DFT results

We ran PBEsol+D3(BJ) on In2Se2S (Cm) and found that its computed E_g^dir is 0.849 eV.
When Al2NP (R3m) (at 10 GPa) is calculated with PBEsol (remark: without LO-TO splitting), the highest phonon wavenumber at q = 0 (without LO–TO splitting) is 691 cm^-1.
We ran r2SCAN on TiVC (Cm) (remark: doubtful) and found that its e-ph coupling constant is 0.788 and its mean free path of electrons at 300 K is 1.394 nm.
We ran r2SCAN on MgCaSe2 (Cmcm) and found that its computed band gap is 2.91 eV.
When AuNb3N (Pm-3m) is calculated with LDA, the density of states within about 0.2 eV of the Fermi energy is 0.841 states/eV per atom.
When Mg2Cd3S3Se2 (R3m) (+3% biaxial strain in the (0001) plane) is calculated with PET-MAD-S 1.6+D3(BJ) (machine-learned potential), the V/N is 26.1 Å3/atom.
When Rb2I2BrCl (P-1) (superlattice, 2/2 stacking) is calculated with r2SCAN, the theoretical density is 3.429 g/cm^3, the avg. NN distance r_NN is 3.074 Å, the lattice parameter a is 4.733 Å, the lattice parameter b is 9.473 Å, the lattice constant c is 11.91 Å and the mean bond length at the Cl site for 6-fold coordination is 3.282 Å.
When Ga2SeTe2 (Imm2) (under 4 GPa) is calculated with r2SCAN (remark: without LO-TO splitting), the highest phonon wavenumber at q = 0 (without LO–TO splitting) is 279 cm^-1.